DFT results

Compound & Symmetry & Functional & Result \\
\hline
C12H12CuN2O7S & P-1 & r2SCAN+rVV10 & first-neighbor distance r(H–O) 0.99 Å; first-neighbor distance r(N–H) 1.02 Å; first-neighbor distance r(H–C) 1.08 Å; first-neighbor distance r(C–O) 1.24 Å; first-neighbor distance r(N–C) 1.34 Å; NN C–C separation 1.36 Å \\
SmRuSi & P4/nmm & r2SCAN meta-GGA & elastic shear modulus 53.2 GPa; Young's modulus E 135 GPa; lateral contraction ratio ν 0.27; mass density 7.75 g cm⁻³; bulk modulus (K) 92.0 GPa; Ranganathan–Ostoja-Starzewski anisotropy index 1.2 \\
orthorhombic Ac1 Mg2 N4 Ta1 & Pmn2$_{1}$, no. 31 & r2SCAN meta-GGA & energy above the convex hull 6 meV/atom; cohesive energy (E$_{coh}$) 5.57 eV atom⁻¹; mass density 6.90 g cm⁻³; E$_{form}$ (SOC) -1.309 eV atom⁻¹ \\
Sr2LuRuO6 & P21/c & r2SCAN meta-GGA & m$_{h}$* (∥ b) 2.6 m₀; effective mass of holes in the a direction 3.1 m₀ \\
trigonal Fe4 O7 Rb2 & P-31m, no. 162 & r2SCAN+U shifted to the HSE06 gap & refractive index for 589 nm light polarised normal to the c axis 2.20; refractive index along the c axis at 589 nm 2.13 \\
triclinic Ca2 O7 U2 & P-1, no. 2 & r2SCAN+U & electron effective mass m$_{e}$* at 11° from c 1.5 m₀; conduction-band effective mass at 10° to the b direction 1.9 m₀ \\
Zn2SiO5 & Imm2 & r2SCAN meta-GGA & Pugh's ratio B/G 3.20; P-wave velocity V$_{P}$ 6.29 km/s; speed of sound (transverse waves) 2.95 km/s; average sound velocity 3.32 km/s; Debye temperature 415 K; minimum lattice thermal conductivity 1.2 W/mK \\
tetragonal Pd5 Zn4 Zr1 & P4/mmm, no. 123 & r2SCAN meta-GGA & main component V$_{zz}$ of the EFG tensor at Zr -5.35 ×10²¹ V/m²; asymmetry parameter of the electric field gradient at Zr 0.00; magnitude of e²qQ/h at the Zr site 22.8 MHz; highest nuclear quadrupole resonance frequency of zirconium 6.83 MHz \\
cubic scandium dodecaboride & - & r2SCAN meta-GGA & second-order elastic constant C$_{11}$ 415 GPa; second-order elastic constant C$_{12}$ 129 GPa; second-order elastic constant C$_{44}$ 254 GPa \\
hexagonal Al4 La3 Sn2 & P-62m, no. 189 & r2SCAN meta-GGA & NN Al–Al separation 2.84 Å; first-neighbor distance r(La–Al) 2.99 Å; first-neighbor distance r(Al–Sn) 3.04 Å \\
tetragonal Br5 Cs3 I2 Tl2 & I4/mmm, no. 139 & r2SCAN+rVV10 & bare Drude plasma energy 2.04 eV; smallest principal Drude plasma energy ħω_p 0.07 eV; energy of the lowest plasmon mode 1.20 eV; threshold photon energy ħω_ib for interband absorption 1.94 eV; transparency bandwidth above the plasmon resonance 0.73 eV; α$_{s}$ (opaque sample) 77 % \\
rhombohedral Ag1 S6 Ti3 & R-3, no. 148 & r2SCAN meta-GGA & R(450 nm) 27 %; R(550 nm) 36 %; R(633 nm) 32 %; R(650 nm) 34 % \\
tetragonal Ga2 N1 Y4 & I4/mmm, no. 139 & r2SCAN meta-GGA & PDOS(E$_{F}$) of yttrium 4d orbitals per eV per atom of Y 0.44; PDOS(E$_{F}$) of gallium 4s orbitals per eV per atom of Ga 0.009; PDOS(E$_{F}$) of gallium 4p orbitals per eV per atom of Ga 0.57; PDOS(E$_{F}$) of nitrogen 2p orbitals per eV per atom of N 0.019 \\
trigonal Ba1 Nb1 O6 Pa1 & P-31c, no. 163 & r2SCAN meta-GGA & first-neighbor distance r(Nb–O) 2.00 Å; first-neighbor distance r(Pa–O) 2.17 Å; first-neighbor distance r(Ba–O) 2.74 Å \\
CaPbTeO6 & P312 & r2SCAN meta-GGA & avg. Bader charge (Ca) 1.68 e; avg. Bader charge (Pb) 2.17 e; avg. Bader charge (Te) 3.40 e; avg. Bader charge (O) -1.21 e \\
triclinic C$_{20}$H$_{14}$F$_{2}$O$_{3}$ & P-1, no. 2 & r2SCAN+rVV10 & electron effective mass along [010] 24 m₀ \\